r2SCAN on HSE06 geometries gives Pd on Zr's site in monoclinic ZrO2 (space group P21/c) (charge +2, spin 1, about C1 symmetry, nucleus: O with 3 Zr at 2.06 to 2.14 Å, 4.75 Å from the atom with the most spin) (remark: a lower, rearranged state exists) an integrated spin magnetization in the atom's Voronoi volume of 0.082 electrons.